Simulation summary

- gas-phase dissociative ionization e⁻ + Ge(OEt) → Ge + OEt⁺ (rearranged) + 2 e⁻: CCSD(T)//ωB97X-D3(BJ) (remark: not checked against measurements; an atom's spin-orbit lowering may be too small) reaction threshold energy from thermochemistry at 0 K 10.03 eV
- gas-phase dissociative electron attachment e⁻ + InMe(NEtMe) → In(NEtMe) + CH3⁻: CCSD(T)//ωB97X-D3(BJ) (remark: not checked against measurements) reaction threshold energy from thermochemistry at 0 K 0.69 eV
- gas-phase dissociative ionization e⁻ + SiI(OMe)2 → Si(OMe)2 + I⁺ + 2 e⁻: B2GP-PLYP-D3(BJ)//ωB97X-D3(BJ) (remark: not checked against measurements) reaction threshold energy from thermochemistry at 0 K 11.62 eV
- dissociative electron attachment to gas-phase SiF(NH2)2 yielding F⁻ and Si(NH2)2: ωB97M-V//ωB97X-D3(BJ) (remark: not checked against measurements) reaction threshold energy from thermochemistry at 0 K 1.06 eV
- the gas-phase dissociative electron attachment e⁻ + Ni(MeCp)(allyl) → Ni(allyl)⁻ + MeCp: ωB97M-V//ωB97X-D3(BJ) (remark: not checked against measurements) reaction threshold energy from thermochemistry at 0 K 3.13 eV
- the gas-phase dissociative ionization e⁻ + Cu(acac)(C2H4) → Cu(C2H4) + acac⁺ (rearranged) + 2 e⁻, acac: acetylacetonato: PBE0-D3(BJ)//ωB97X-D3(BJ) (remark: not checked against measurements) reaction threshold energy from thermochemistry at 0 K 13.02 eV
- ion-pair production in the gas phase (e + Co(CO)2(NO)(PH3) → Co(CO)2(PH3)⁺ + NO⁻ + e): r2SCAN-D4//ωB97X-D3(BJ) (remark: not checked against measurements) reaction threshold energy from thermochemistry at 0 K 9.38 eV
- gas-phase dissociative ionization e⁻ + WO(NMe2) → WO + NMe2⁺ + 2 e⁻: CCSD(T)//ωB97X-D3(BJ) (remark: not checked against measurements; a ground state's spin is unsure; the ion is taken intact, though it has a lower isomer) reaction threshold energy from thermochemistry at 0 K 12.39 eV
- gas-phase ion-pair formation e⁻ + AlMe2(vinyl) → AlMe(vinyl)⁺ + CH3⁻ + e⁻: r2SCAN-D4//ωB97X-D3(BJ) (remark: not checked against measurements) reaction threshold energy from thermochemistry at 0 K 9.73 eV
- gas-phase dissociative ionization e⁻ + Hf(MeCp)2(OMe) → Hf(MeCp)2 + OCH3⁺ (rearranged) + 2 e⁻: ωB97M-V//ωB97X-D3(BJ) (remark: not checked against measurements; a ground state's spin is unsure) reaction threshold energy from thermochemistry at 0 K 12.30 eV
- gas-phase dissociative ionization e⁻ + ZrCl3(NEt2) → ZrCl2(NEt2)⁺ (rearranged) + Cl + 2 e⁻: PBE0-D3(BJ)//ωB97X-D3(BJ) (remark: not checked against measurements) reaction threshold energy from thermochemistry at 0 K 11.43 eV
- gas-phase dissociative ionization e⁻ + BMe2(OCH2CF3) → BMe2 + OCH2CF3⁺ (rearranged) + 2 e⁻: B2GP-PLYP-D3(BJ)//ωB97X-D3(BJ) (remark: not checked against measurements) reaction threshold energy from thermochemistry at 0 K 13.69 eV
- gas-phase dissociative electron attachment e⁻ + InMe2(O2CH) → InMe2 + O2CH⁻: r2SCAN-D4//ωB97X-D3(BJ) (remark: not checked against measurements) reaction threshold energy from thermochemistry at 0 K 1.17 eV
- electron-attachment-induced fragmentation of vapor-phase ZrF(OH)3 into Zr(OH)3⁻ and neutral F: CCSD(T)//ωB97X-D3(BJ) (remark: not checked against measurements) reaction threshold energy from thermochemistry at 0 K 6.33 eV
- dissociative electron attachment to gas-phase VCl2 yielding Cl⁻ and VCl: PBE0-D3(BJ)//ωB97X-D3(BJ) (remark: not checked against measurements) reaction threshold energy from thermochemistry at 0 K 1.19 eV
- dissociative electron attachment to gas-phase SiHFI yielding F⁻ and SiHI: PBE0-D3(BJ)//ωB97X-D3(BJ) (remark: not checked against measurements) reaction threshold energy from thermochemistry at 0 K 1.83 eV
- gas-phase dissociative electron attachment e⁻ + FeCpCl → FeCp⁻ + Cl: B2GP-PLYP-D3(BJ)//ωB97X-D3(BJ) (remark: not checked against measurements) reaction threshold energy from thermochemistry at 0 K 4.07 eV
- gas-phase dissociative ionization e⁻ + C2HF3 → CHF=CF⁺ + F + 2 e⁻, parent molecule: trifluoroethylene: CCSD(T)//ωB97X-D3(BJ) (remark: a ground state's spin is unsure) reaction threshold energy from thermochemistry at 0 K 15.28 eV
- gas-phase ion-pair formation e⁻ + Zr(iPr)(OMe)3 → Zr(iPr)(OMe)2⁺ (rearranged) + OCH3⁻ + e⁻: ωB97M-V//ωB97X-D3(BJ) (remark: not checked against measurements) reaction threshold energy from thermochemistry at 0 K 9.01 eV
- the gas-phase dissociative ionization e⁻ + SiH3(CH2tBu) → SiH3⁺ + CH2tBu + 2 e⁻: B2GP-PLYP-D3(BJ)//ωB97X-D3(BJ) (remark: not checked against measurements) reaction threshold energy from thermochemistry at 0 K 11.57 eV
- gas-phase ion-pair formation e⁻ + Ta(NtBu)(NEt2) → Ta(NtBu)⁻ + NEt2⁺ (rearranged) + e⁻: PBE0-D3(BJ)//ωB97X-D3(BJ) (remark: not checked against measurements) reaction threshold energy from thermochemistry at 0 K 8.31 eV
- dissociative electron attachment to gas-phase MoClBr yielding Cl⁻ and MoBr: CCSD(T)//ωB97X-D3(BJ) (remark: not checked against measurements) reaction threshold energy from thermochemistry at 0 K 0.36 eV
- the gas-phase ion-pair formation e⁻ + TiCl3(OSiMe3) → TiCl2(OSiMe3)⁺ (rearranged) + Cl⁻ + e⁻: r2SCAN-D4//ωB97X-D3(BJ) (remark: not checked against measurements) reaction threshold energy from thermochemistry at 0 K 7.97 eV
- gas-phase dissociative electron attachment e⁻ + SeHEt → SeH + C2H5⁻: B2GP-PLYP-D3(BJ)//ωB97X-D3(BJ) (remark: not checked against measurements) reaction threshold energy from thermochemistry at 0 K 2.89 eV